Computed values

## trigonal CoNi3Cu2 (P-3m1), (0001) surface plane, film 12.2 angstroms in thickness
PBEsol results
net magnetic moment μ: 0.53 μB/atom

## orthorhombic ordered Hf0.25Ti0.75N (Pmmm)
PBEsol results
volume: 9.9 A^3/atom

## tetragonal BaZn2InSn (P4/nmm), (100) surface plane, film 9.3 angstroms in thickness
r2SCAN results
electron work function: 3.53 eV

## tetragonal Tl2MnSnTe4 (I-42m)
HSE06 results
remark: not the ground state
calculated maximum gap around the Fermi energy: 0.979 eV
calculated electronic gap between occupied and empty levels: 0.979 eV
highest spin magnetic moment among all atomic sites: 4.650 Bohr magnetons

## tetragonal BaScAs (P4/nmm)
PBEsol results
lowest zone-center optical phonon frequency (negative if imaginary): 53.97 cm⁻¹

## tetragonal La4YGa5 (P4/mmm)
r2SCAN+SOC results
formation energy from the elements: -0.64 eV per atom

## tetragonal HfTa4Nb5 (P4/mmm), (101) surface plane, film 12.9 angstroms in thickness
r2SCAN+SOC results
remark: doubtful: it includes the strain energy of another functional's geometry
surface energy: 2.41 J m⁻²

## triclinic ZnCd3Hg2S6 (P1)
Stillinger-Weber (force field) results
volume: 24.0 A^3/atom

## orthorhombic Pd5Au2Cu (Pbam), neutral point defect Au_Cu, 32 atoms/cell
r2SCAN results
electronic DOS in a window of about ±0.4 eV centered on the Fermi energy: 0.990 states/eV per atom

## hexagonal LaPtAs (P63/mmc), point defect Ge_As, site fraction 1/12
r2SCAN+rVV10 results
substitutional energy: 0.72 eV

## tetragonal LaYGa2 (I4/mmm)
HSE06 results
calculated energy gap: 0.00 eV

## monoclinic Ca2GeS4 (P21), point defect Se_S (site 3 of 4), site fraction 1/16
BEEF-vdW results
remark: doubtful: it includes the strain energy of another functional's geometry
substitutional energy: 0.38 eV

## rhombohedral Ta3Ti2C5 (R-3m), neutral point defect V_Ta (site 2 of 2), 40 atoms/cell
r2SCAN results
average outward movement of the atoms coordinating the defect site: 0.043 Å
maximum host-atom displacement: 0.087 Å

## hexagonal Pt2B (P63/mmc), point defect Ru_Pt, site fraction 1/16
PET-OMat-S (machine-learned potential) results
substitutional energy: 0.39 eV

## monoclinic GaAlNP (Cm), point defect S_P (site 2 of 3), site fraction 1/9
SOGGA11 results
remark: doubtful: it includes the strain energy of another functional's geometry
substitutional energy: -0.08 eV

## tetragonal Rb2N3I (P4/mbm), (100) surface plane, film 6.2 angstroms in thickness
HISS results
calculated Eg^dir: 5.286 eV